DFT results

With transition-state theory on rev-vdW-DF2//r2SCAN+rVV10, we obtain for AlCl3 adsorbed on bare Ru(0001) surface (1.01 nm² slab cell, gas phase at 10 Pa) (remark: this method missed its lab check on desorption) a log₁₀ of the equilibrium fractional surface coverage of the undissociated molecule at 250 °C, reactions excluded of 0.0.
Calculations on AlCl3 adsorbed on amorphous SiO2 with 4.1 OH/nm² (1.45 nm² slab cell, gas phase at 10 Pa) with transition-state theory on rev-vdW-DF2//r2SCAN+rVV10 (remark: not checked against measurements; one patch of a glass that a learned potential made; the reference surface relaxed to a lower form; the slab has a lower form) yield a log₁₀ of the equilibrium fractional surface coverage of the undissociated molecule at 250 °C, reactions excluded of 0.0.
With transition-state theory on HSE06-D3(BJ)//r2SCAN+rVV10, we obtain for methoxo(methyl)bis(methylcyclopentadienyl)hafnium adsorbed on a full inhibitor layer of butanal (bound by butanal → C4H8O*; 0.9 per nm²) on amorphous Si3N4 film surface with NH2 and NH site densities of 4.3 and 4.3 nm⁻², respectively (1.16 nm² slab cell, gas phase at 10 Pa) (remark: not checked against measurements; one patch of a glass that a learned potential made; the slab has a lower form; with estimated vibrations) a log₁₀ of the equilibrium fractional surface coverage of the undissociated molecule at 250 °C, reactions excluded of -4.1.
Calculations on methoxo(methyl)bis(methylcyclopentadienyl)hafnium adsorbed on a full inhibitor layer of aniline (bound by aniline → C6H6N* + ½ H2; 2.0 per nm²) on bare W(110) surface (1.48 nm² slab cell, gas phase at 10 Pa) with transition-state theory on rev-vdW-DF2//r2SCAN+rVV10 (remark: not checked against measurements; with estimated vibrations) yield a log₁₀ of the equilibrium fractional surface coverage of the undissociated molecule at 250 °C, reactions excluded of -6.8.